First-principles data

* H_i near the a-Al<sub>2</sub>O<sub>3</sub>/bixbyite In<sub>2</sub>O<sub>3</sub>(001) interface, 2.6 Å into the bixbyite In2O3 from interface 2, bonded to 1 O at charge +1, bonded to 1 Al + 1 In at charge -1: HISS (remark: one site in one model; one charge is only metastable; the same calculation in HSE06 missed its lab check) +1/0 transition level above the VBM of bixbyite In<sub>2</sub>O<sub>3</sub> 6.07 eV